## amorphous SiO2 surface with an OH density of 4.1 nm⁻², reaction O-H* + MoCl5 → O-MoCl4* + HCl at a full inhibitor layer of acetic acid (bound by AcOH + OH* → C2H3O2* + H2O; 3.4 per nm²), 1.45 nm² supercell
r2SCAN+rVV10 results
remark: one patch of a glass that a learned potential made; the slab has a lower form
Bader net atomic charge of the reacting O at the saddle point: -1.39 e
Bader net atomic charge of the reacting H at the saddle point: 0.51 e
Bader net atomic charge of the reacting Mo at the saddle point: 2.17 e
Bader net atomic charge of the reacting Cl at the saddle point: -0.48 e